Simulation summary

[optB88-vdW//rev-vdW-DF2] the reaction Co(Me-amd)2* → Co(CH3NC(CH2)NCH3)(Me-amd)* + H* on Si-terminated CoSi2(111) precovered with 16.1 Si per nm², 1.49 nm² cell, Me-amd: N,N'-dimethylacetamidinate (remark: the same calculation in rev-vdW-DF2 missed its lab check on clean surfaces' barriers): activation barrier from the adsorbed reactant = 1.41 eV, energy of the transition state relative to the gas-phase reactant = -2.53 eV
[RPBE//rev-vdW-DF2] the reaction AlI3* → AlI2* + I* on Al-terminated γ-TiAl(110) precovered with 17.5 Al per nm², 1.37 nm² cell: activation barrier from the adsorbed reactant = 0.22 eV, energy of the transition state relative to the gas-phase reactant = -0.63 eV
[rev-vdW-DF2] reaction Ru(C6H6)(tmm)* → Ru(CH2C(CH)CH2)(C6H6)* + H* on Ru(0001) precovered with 3.1 tmm per nm², 1.59 nm² cell, tmm: trimethylenemethane (remark: this method missed its lab check on clean surfaces' barriers): activation barrier from the adsorbed reactant = 2.16 eV, energy of the transition state relative to the gas-phase reactant = 1.62 eV
[r2SCAN+rVV10//rev-vdW-DF2] SiCl4* → SiCl3* + Cl* on I-precovered, Si-terminated tetragonal MoSi2(112) (5.6 I/nm²), 1.24 nm² cell (remark: the same calculation in rev-vdW-DF2 missed its lab check on clean surfaces' barriers; the surface itself rearranges; the barrier may be too high, as the path starts above the reactants' lowest state; the layer rearranges into a higher form than its reference, and a lower one may exist; the search may have missed a lower arrangement of the layer): activation barrier from the adsorbed reactant = 2.44 eV
[r2SCAN+rVV10//rev-vdW-DF2] reaction Rh(hfac)(CO)2* → Rh(hfac)(CO)* + CO* on Rh(111) precovered with 5.7 NH per nm², 1.57 nm² cell, hfac: hexafluoroacetylacetonate (remark: the same calculation in rev-vdW-DF2 missed its lab check on clean surfaces' barriers; the slab's lower magnetic state isn't used): activation barrier from the adsorbed reactant = 0.34 eV, energy of the transition state relative to the gas-phase reactant = -3.01 eV, energy of the transition state less that on the clean surface, both relative to the gas = 0.80 eV
[r2SCAN+rVV10//rev-vdW-DF2] surface reaction NiCl2_ad → NiCl_ad + Cl_ad on Si-terminated NiSi2(111) in the presence of 7.8 coadsorbed H per nm², 1.15 nm² cell (remark: the same calculation in rev-vdW-DF2 missed its lab check on clean surfaces' barriers; the layer rearranges into a higher form than its reference, and a lower one may exist; it may split as it lands): activation barrier from the adsorbed reactant = 0.26 eV
[RPBE//rev-vdW-DF2] reaction AlH2(Cp)* → AlH2* + (Cp)* on Al/Cu-terminated η2-CuAl(001) (axes b < c < a) (remark: the saddle has no imaginary mode on a rigid slab): activation barrier from the adsorbed reactant = 0.64 eV, energy of the transition state relative to the gas-phase reactant = -0.66 eV
[RPBE//rev-vdW-DF2] Al(CH3)2ClF* → Al(CH3)ClF* + CH3* on D0₂₃ ZrAl3(110) (Al-terminated): activation barrier from the adsorbed reactant = 1.08 eV
[RPBE//rev-vdW-DF2] dissociation of adsorbed Al(C2H5)Cl2 into adsorbed AlCl2 and C2H5 on the Al-terminated NiAl(100) surface: activation barrier from the adsorbed reactant = 0.72 eV, energy of the transition state relative to the gas-phase reactant = -0.98 eV
[rev-vdW-DF2] CoH(PF3)4(ads) → CoH(PF3)3(ads) + PF3(ads) on CoSi(100) (Co/Si termination, Co precoverage 20.5 nm⁻²), 1.56 nm² cell (remark: this method missed its lab check on clean surfaces' barriers; it may split as it lands; the path may rise further; only an estimate, as no saddle converged; further bonds break past the saddle): activation barrier from the adsorbed reactant = 0.38 eV
[RPBE//rev-vdW-DF2] N(CH3)3(ads) → CH3N(CH2)CH3(ads) + H(ads) on Al/Cu-terminated θ-CuAl2(101): activation barrier from the adsorbed reactant = 1.73 eV, energy of the transition state relative to the gas-phase reactant = 1.50 eV
[r2SCAN+rVV10//rev-vdW-DF2] surface reaction SiH3CH3_ad → SiH2CH3_ad + H_ad on Si-terminated NbSi2(10-12) in the presence of 16.3 coadsorbed F per nm², 1.53 nm² cell (remark: the same calculation in rev-vdW-DF2 missed its lab check on clean surfaces' barriers; the surface itself rearranges; it may split as it lands; the layer has a lower arrangement that the search missed; the layer rearranges into a higher form than its reference, and a lower one may exist; may include a further rebuilding of the surface): activation barrier from the adsorbed reactant = 1.57 eV
[rev-vdW-DF2] reaction Hf(cyclo[C(CH2)CHCHCHCH])(CH3O)(MeCp)(CH3)* → Hf(CH3O)(MeCp)(CH3)* + cyclo[C(CH2)CHCHCHCH]* on Hf/N-terminated HfN(100) (remark: this method missed its lab check; an adsorbate's ring lies on the surface, and has nearly left its metal; the saddle has no imaginary mode on a rigid slab): activation barrier from the adsorbed reactant = 0.42 eV
[r2SCAN+rVV10//rev-vdW-DF2] decomposition of surface-bound SiH3Cl to surface-bound SiH2Cl and H on Si-terminated IrSi(011) (b < a < c) bearing an Si precoverage of 7.6 per nm², 1.57 nm² cell (remark: the same calculation in rev-vdW-DF2 missed its lab check on clean surfaces' barriers): activation barrier from the adsorbed reactant = 0.21 eV, reverse activation barrier from the separately adsorbed products = 1.40 eV, energy of the transition state relative to the gas-phase reactant = -0.20 eV, energy of the transition state less that on the clean surface, both relative to the gas = 0.29 eV
[r2SCAN+rVV10//rev-vdW-DF2] reaction Ru(Me-amd)2(CO)* → Ru(Me-amd)(CO)* + Me-amd* on Al/Ru-terminated RuAl(110), Me-amd: N,N'-dimethylacetamidinate (remark: the same calculation in rev-vdW-DF2 missed its lab check; the slab's lower magnetic state isn't used): activation barrier from the adsorbed reactant = 0.74 eV
[r2SCAN+rVV10//rev-vdW-DF2] CF3* → CF2* + F* on Ir(100) (remark: the same calculation in rev-vdW-DF2 missed its lab check): activation barrier from the adsorbed reactant = 0.27 eV
[r2SCAN+rVV10//rev-vdW-DF2] Al(C2H5)3* → Al(C2H5)2* + C2H5* on Al-terminated Al3Ti(110) with 2.9 N(CH3)2 nm⁻² preadsorbed, 1.4 nm² cell (remark: the same calculation in rev-vdW-DF2 missed its lab check on clean surfaces' barriers; it may split as it lands): activation barrier from the adsorbed reactant = 0.28 eV
[r2SCAN+rVV10//rev-vdW-DF2] surface reaction SiH3CH3_ad → SiH2CH3_ad + H_ad on Si-terminated TaSi2(10-12) in the presence of 15.7 coadsorbed F per nm², 1.53 nm² cell (remark: the same calculation in rev-vdW-DF2 missed its lab check on clean surfaces' barriers; the surface itself rearranges; the layer rearranges into a lower form than its reference; the layer has a lower arrangement that the search missed; counts from the reactant's rearranged layer; the search may have missed a lower arrangement of the layer; may include a further rebuilding of the surface): activation barrier from the adsorbed reactant = 0.46 eV
[rev-vdW-DF2] splitting of Al(CH3)3* into Al(CH3)2* and CH3* on the (110) face of molybdenum with preadsorbed chlorine at 8.0 × 10¹⁴ cm⁻², 1.12 nm² cell (remark: this method missed its lab check on clean surfaces' barriers; the saddle has no imaginary mode on a rigid slab; the layer rearranges into a higher form than its reference, and a lower one may exist): activation barrier from the adsorbed reactant = 0.87 eV, energy of the transition state relative to the gas-phase reactant = 0.37 eV
[r2SCAN+rVV10//rev-vdW-DF2] scission of surface-bound CH3C(CH)O into surface-bound CH3CO and CH on Pt(111) (remark: the same calculation in rev-vdW-DF2 missed its lab check): activation barrier from the adsorbed reactant = 0.77 eV
[r2SCAN+rVV10//rev-vdW-DF2] reaction Ni(dmap)* → Ni(CH3N(CH3)CH2C(CH3)O)* + H* on Al-terminated Ni2Al3(10-11), dmap: 1-dimethylamino-2-propoxide (remark: the same calculation in rev-vdW-DF2 missed its lab check): activation barrier from the adsorbed reactant = 1.49 eV
[r2SCAN+rVV10//rev-vdW-DF2] WOCl4* → WCl4* + O* on I-precovered, Si-terminated tetragonal WSi2(112) (5.6 I/nm²), 1.24 nm² cell (remark: the same calculation in rev-vdW-DF2 missed its lab check on clean surfaces' barriers; the surface itself rearranges; the layer rearranges into a higher form than its reference, and a lower one may exist; the layer has a lower arrangement that the search missed; the barrier may be too high, as the path starts above the reactants' lowest state; may include a further rebuilding of the surface): activation barrier from the adsorbed reactant = 1.41 eV
[rev-vdW-DF2] chlorine transfer to the surface (SiHCl3* → SiHCl2* + Cl*) on Si-terminated Mo3Si(110) with an initial Si adatom density of 8.9 nm⁻², 1.35 nm² cell (remark: this method missed its lab check on clean surfaces' barriers): activation barrier from the adsorbed reactant = 0.69 eV, reverse activation barrier from the separately adsorbed products = 1.52 eV, energy of the transition state relative to the gas-phase reactant = 0.22 eV
[rev-vdW-DF2] reaction Ti(CH3CH(CH3)O)3(CH3C(CH3)O)* → Ti(CH3CH(CH3)O)3* + CH3C(CH3)O* on Si/Ti-terminated Ti5Si3(0001) (remark: this method missed its lab check; the program warned about an electronic state): activation barrier from the adsorbed reactant = 0.25 eV